DFT results

Crystal & System & Functional & Rise of the C (at 35.49 fs) [Å] & Rise of the C (at 47.46 fs) [Å] & Rise of the C (at 60.97 fs) [Å] & Rise of the C (at 77.66 fs) [Å] \\
\hline
4H-SiC(0001), with one H on each top Si atom & recoil ejection of C from the surface, kick 25° from the outward normal at a random open azimuth to the C atom, which has 4 C-Si bonds to the surface and lies 2.10 Å below the highest atom, 0.98 nm² cell at 0 K, one trajectory after a recoil of 19.69 eV & r2SCAN molecular dynamics & 3.52 & 4.04 & 4.51 & 5.01 \\